compound & case & theory & remark & enthalpy at 298 K relative to the separated reactants [kJ/mol] \\
\hline
the reactant complex of the gas-phase reaction HN(CH3)2 + SiF(OSiH3)3 → HF + Si(OSiH3)3(N(CH3)2) & singlet; second reactant: a molecular model of a fluoride; surface modeled: silica & ωB97M-V//ωB97X-D3(BJ) & not checked against measurements & -36.2 \\